First-principles data

* Sn2As2Se5 in No. 164: r2SCAN+rVV10 electron effective mass 0.27 mₑ
* K3Na3VBr8 in No. 166: r2SCAN+U+rVV10 electron effective mass 1.70 mₑ
* Fr4TlCl5 in No. 79: r2SCAN+rVV10 electron effective mass 0.99 mₑ
* Cs6IBr5 in No. 12: r2SCAN+rVV10 electron effective mass 0.38 mₑ